DFT results

When Pt3NiSi4 (Cmc21) is calculated with SevenNet-0 (machine-learned potential), the ΔEf is -0.6 eV per atom.
We ran MACE-MPA-0 (machine-learned potential) on tetragonal SnZnCu2O4 (P4mm) (remark: doubtful: it includes the strain energy of another functional's geometry) and found that its ΔEf is -0.9 eV per atom.
We ran vdW-DF-C09 on rhombohedral SrBaF2Cl2 (R-3m) and found that its ΔEf is -3.4 eV per atom.
When monoclinic Fe2PAsSe6 (Cm) is calculated with MACE-MPA-0 (machine-learned potential) (remark: doubtful: it includes the strain energy of another functional's geometry), the ΔEf is -0.2 eV per atom.
When rhombohedral NbTaLi2O6 (R3) is calculated with LDA (remark: doubtful: it includes the strain energy of another functional's geometry), the ΔEf is -3.0 eV per atom.
We ran revTPSS on hexagonal NiAgFe6 (P-6m2) (remark: doubtful: it includes the strain energy of another functional's geometry) and found that its ΔEf is 0.3 eV per atom.
When orthorhombic HfAl2SrO6 (Imm2) is calculated with PW91 (remark: doubtful: it includes the strain energy of another functional's geometry), the ΔEf is -3.2 eV per atom.
We ran PBE+D4 on monoclinic AlGaAg2O4 (Pc) and found that its ΔEf is -1.6 eV per atom.
When CdMg4S4Te (R3m) is calculated with PBEsol+D3(BJ), the ΔEf is -1.2 eV per atom.
We ran r2SCAN+D3(BJ) on rhombohedral ordered Mg0.5Zn0.5S (R3m) (remark: doubtful: it includes the strain energy of another functional's geometry) and found that its ΔEf is -1.4 eV per atom.
When orthorhombic NbBiSe4 (Cmmm) is calculated with GGA-PBE, the ΔEf is -0.3 eV per atom.
We ran PBE+D3(BJ) on trigonal MoReTa2Se8 (P3m1) and found that its ΔEf is -0.6 eV per atom.
When orthorhombic B8N6PAs (Pmm2) is calculated with PET-MAD-S 1.6+D3(BJ) (machine-learned potential), the ΔEf is -0.4 eV per atom.
We ran PET-OMat-S (machine-learned potential) on hexagonal Zr2SrBaSe6 (P-6m2) and found that its ΔEf is -1.5 eV per atom.
We ran revTPSS on trigonal Al2ScLaO6 (P-3m1) and found that its ΔEf is -3.1 eV per atom.
When Pb2LaIrO6 (R-3) is calculated with MACE-MPA-0 (machine-learned potential), the ΔEf is -1.7 eV per atom.